Calculated properties

r²SCAN+rVV10 run on Ba2TaS4 in I4/mmm finished: lowest plasma frequency of any direction = 1.95 eV, highest plasma frequency of any direction = 3.03 eV, root-mean-square Fermi velocity = 3.94 10⁵ m/s, resistivity times mean free path = 29.9 10⁻¹⁶ Ω m², resistivity times mean free path, along the best axis = 27.0 10⁻¹⁶ Ω m², resistivity times mean free path, along the worst axis = 38.0 10⁻¹⁶ Ω m²
a learned potential, harmonic, on a structure that the potential relaxed and DFT didn't run on CsMgScTe3 in Cmcm, element: Cs finished: lowest optical phonon at Γ (negative if imaginary) by a learned potential = 40 cm⁻¹, highest phonon at Γ without the LO shift by a learned potential = 301 cm⁻¹, lowest phonon among the waves that double the cell (negative if imaginary) by a learned potential = 22 cm⁻¹, most imaginary phonon (negative, or 0 if there is none) by a learned potential = 0 cm⁻¹, top of the phonon spectrum by a learned potential = 310 cm⁻¹, mean phonon frequency by a learned potential = 126 cm⁻¹
Boltzmann equation in PET-MAD, on a structure that the potential relaxed and DFT didn't run on CaGa2As2 in R-3m, temperature: 300, grain: 50 finished: share of the lattice thermal conductivity that is tunnelling between modes at 300 K by the Boltzmann equation in a learned potential = 2 %, share of the heat-carrying phonons' scattering that is by four-phonon collisions at 300 K by the Boltzmann equation in a learned potential = 7 %, free path beyond which half of the heat is carried at 300 K by the Boltzmann equation in a learned potential = 26.8 nm, mean lattice thermal conductivity in grains of 50 nm at 300 K by the Boltzmann equation in a learned potential = 4.31 W/(m K)
r²SCAN+rVV10 run on ZrGeSb in P4/nmm finished: formation energy = -0.68 eV/atom
hybrid DFT (HSE06) run on RaMoO4 in I41/amd finished: calculated band gap = 5.48 eV
DFT (r2SCAN) run on NaZnCo2O4 in Imma finished: volume = 9.4 Å³/atom
r²SCAN+rVV10 run on NaTlBi2S4 in P2/m finished: density-of-states mass of the electrons = 0.19 mₑ, electron mass in the lightest direction = 0.19 mₑ, electron mass in the heaviest direction = 0.25 mₑ, electrons' distance to the next band at their edge = 0.54 eV, density-of-states mass of the holes = 0.17 mₑ, hole mass in the lightest direction = 0.14 mₑ
DFT (r2SCAN) run on LiCu2VO4 in I-42m, temperature: 900, carriers: electrons, doping: 19 finished: mobility of electrons at 900 K by AMSET along the second-best axis = 1 cm²/(V s), share of polar phonons in the pure crystal's scattering of electrons at 900 K = 88 %, mobility with 10¹⁹ electrons per cm³ at 900 K by AMSET = 2 cm²/(V s), conductivity with 10¹⁹ electrons per cm³ at 900 K by AMSET = 3.00 S/cm, electronic permittivity, as AMSET was given it = 7.7, static permittivity, as AMSET was given it = 11.1